Computed values

We ran PET-OMat-S (machine-learned potential) on a neutral Pt vacancy (V_Pt) in Cu4 Mg1 Pt1 (space group F-43m, #216) (24-atom cell, from the pure elements) and found that its E_form is 2.1 eV.

When a neutral Sn vacancy (V_Sn) in Ag2 Bi1 Sn1 Te4 (space group P2/m, #10) (32-atom cell, from the pure elements) is calculated with PBEsol, the E_form is 1.4 eV.

When a neutral Hg vacancy (V_Hg) (site 1 of 3) in Cd1 Hg3 Se5 Zn1 (space group Imm2, #44) (30-atom cell, from the pure elements) is calculated with r2SCAN, the E_form is 2.4 eV.

We ran r2SCAN+rVV10 on a neutral native Hf interstitial (Hf_i) in Hf4 S5 Te3 (space group Pm, #6) (24-atom cell, from the pure elements) (remark: doubtful: it includes the strain energy of another functional's geometry) and found that its E_form is -0.6 eV.

When a neutral Sc-on-Pd antisite (site 3 of 3) in Ba2ScPd4Sn3 (space group P-4m2) (30-atom cell, from the pure elements) is calculated with PET-OMat-S (machine-learned potential), the E_form is 2.2 eV.

When a neutral Ag-on-Zn antisite in Ag9Zn2Al (space group P4/mmm) (24-atom cell, from the pure elements) is calculated with r2SCAN+D3(BJ)-ATM+SOC, the E_form is 0.0 eV.

When a neutral Zn vacancy (V_Zn) (next to 8 Au and 4 Zn) in Au2 Nb1 Zn3 (space group P4/mmm, #123) (24-atom cell, from the pure elements) is calculated with HSE06 (remark: doubtful: it includes the strain energy of another functional's geometry), the E_form is 0.8 eV.

When a neutral B interstitial in Mo8Ga40Ge (space group R-3) (49-atom cell, from the pure elements) is calculated with LDA (remark: doubtful: it includes the strain energy of another functional's geometry), the E_form is 0.9 eV.

When a neutral O vacancy (V_O) (site 4 of 5) in Na2 O10 Te2 U1 (space group C2/m, #12) (30-atom cell, from the pure elements) is calculated with PBEsol, the E_form is 1.6 eV.

We ran r2SCAN+D3(BJ) on neutral Sn on the Pt site (Sn_Pt) in Pt2 Se10 Sn2 Ta1 (space group P-3m1, #164) (45-atom cell, from the pure elements) and found that its E_form is -0.1 eV.

When a neutral Y-on-Mg antisite in MgY3Zn4 (space group R-3m) (32-atom cell, from the pure elements) is calculated with r2SCAN, the E_form is -0.1 eV.

When a neutral Y vacancy (V_Y) (site 2 of 2) in Al1 N3 Sc1 Y1 (space group P3m1, #156) (48-atom cell, from the pure elements) is calculated with HSE06 (remark: doubtful: it includes the strain energy of another functional's geometry), the E_form is 9.8 eV.

When a neutral As vacancy (V_As) in Ag2 As1 Se4 Sn1 (space group P1, #1) (32-atom cell, from the pure elements) is calculated with HSE06 (remark: doubtful: it includes the strain energy of another functional's geometry), the E_form is -0.2 eV.

We ran LDA on a neutral Ge interstitial in Ge3SiC4 (space group P-6m2) (32-atom cell, from the pure elements) (remark: doubtful: it includes the strain energy of another functional's geometry) and found that its E_form is 0.0 eV.

We ran PBEsol on neutral Ga on the Al site (Ga_Al) in Al1 As2 Ga3 Sb2 (space group Cmm2, #35) (32-atom cell, from the pure elements) and found that its E_form is 0.1 eV.

When a neutral Si vacancy (site 2 of 2) in Mg3Y2Si3N8 (space group Pm) (32-atom cell, from the pure elements) is calculated with SevenNet-l3i5+D3(BJ) (machine-learned potential), the E_form is 10.9 eV.

When a neutral Zn vacancy (V_Zn) (next to 1 S, 1 Se and 2 Te) in S1 Se1 Te6 Zn8 (space group Pmm2, #25) (32-atom cell, from the pure elements) is calculated with r2SCAN (remark: doubtful), the E_form is 2.5 eV.

When neutral Ag on the Hf site (Ag_Hf) (next to 9 Ag and 1 Pd) in Ag3 Hf2 Pd1 (space group P4mm, #99) (24-atom cell, from the pure elements) is calculated with MACE-MPA-0 (machine-learned potential), the E_form is 0.6 eV.

We ran r2SCAN on a neutral Na vacancy (V_Na) (site 1 of 2) in I6 Na2 Sb1 Tl1 (space group R3, #146) (30-atom cell, from the pure elements) and found that its E_form is 3.5 eV.

We ran HSE06 on a neutral O vacancy (V_O) (site 2 of 4) in silicon diphosphate (SiP2O7) (space group P21/c, #14) (40-atom cell, from the pure elements) and found that its E_form is 4.6 eV.

When a neutral Se-on-In antisite in a sheet of InSe2 (24-atom cell, In-rich) is calculated with LDA (remark: doubtful: it includes the strain energy of another functional's geometry), the E_form is 2.6 eV.

We ran HSE06 on a neutral native Al interstitial (Al_i) in Al1 In3 P4 (space group R-3m, #166) (32-atom cell, from the pure elements) (remark: doubtful: it includes the strain energy of another functional's geometry) and found that its E_form is -0.5 eV.

We ran PBEsol on a neutral interstitial O atom (O_i) in Au2 Hf1 Zr1 (space group P4mm, #99) (32-atom cell, from the pure elements) and found that its E_form is -4.9 eV.

We ran PBEsol on a neutral interstitial H atom (H_i) in Ga3 S4 (space group I41/amd, #141) (28-atom cell, S-rich) and found that its E_form is 0.5 eV.